First-principles data

## rhombohedral Ba2Eu(AsO4)2 (R-3m)
r²SCAN results
first-neighbor distance r(As–O): 1.67 Å
first-neighbor distance r(Ba–O): 2.51 Å
first-neighbor distance r(Eu–O): 2.66 Å